DFT results

crystal, symmetry, system, theory, remark, result
TiSi, -, "(010) film, about 8 Å thick", PBEsol, -, work function 3.65 eV
RhLiRb2Br6, P-3m1, "(10-10) surface, slab thickness = 18.9 Å", TM, -, computed smallest direct gap 1.762 eV
Co4Ir, I4/m, -, PBEsol, -, lowest optical phonon at the zone centre (negative if imaginary) 157.2 cm⁻¹
C54 TiSi2, Fddd, "Lu substituting for Ti, 1 in 12", HSE06, -, substitution energy 1.85 eV
MgCaS2, Cmcm, "(001) surface, slab thickness = 16.4 Å", HSE06, -, ionization energy 5.73 eV
Ru5Nb3B2, P4/mbm, "neutral B vacancy defect, 40-atom supercell", r2SCAN+rVV10, -, density of states within about 0.4 eV of the Fermi level 0.319 states/eV per atom
Cu5Ni, P-3m1, "(11-20) surface, slab thickness = 5.0 Å", r2SCAN+rVV10, doubtful: it includes the strain energy of another functional's geometry, surface energy 2.26 J/m²
TaCuZn2, P4mm, "(110) surface, 5.9 Å film", PET-OMat-S (machine-learned potential), -, surface energy 1.61 J/m²